First-principles data

Compound, Symmetry, Case, Functional, Electron work function [eV]
Heusler Pd2TiAl (111), #225, -, r²SCAN, 4.65
K2Hf3Pd9As3P4 (001), #11, -, r2SCAN+rVV10, 3.86
Sc2ZrNi2, C2/m, (001) surface, r²SCAN, 3.44
ZrTa2C (100), #65, -, r²SCAN, 4.44
TiCuSi (210), #62, -, r²SCAN, 4.58
ScNbN2, P63/mmc, (10-13) surface, r²SCAN, 2.93
ZrRuTe (001), #129, -, r²SCAN, 4.76
CaBe2Ge2-type TbIr2Si2 (100), -, -, r²SCAN, 4.32
ZnZr4N3, P63/mmc, (10-10) surface, r²SCAN, 2.88
CsZr4Si4Te4 (010), #65, -, r²SCAN, 0.96
MgB2C2, P-31m, (0001) surface, GGA-PBEsol, 3.26
BaIr2P4 (211), #139, -, r²SCAN, 4.00
iron monosilicide (510), #12, -, r²SCAN, 4.64
FeRh2Cu (110), #225, -, r²SCAN, 4.84
La4YON4, C2/m, (31-2) surface, GGA-PBEsol, 1.60
Zr6AgAu2 (010), #69, -, GGA-PBEsol, 3.87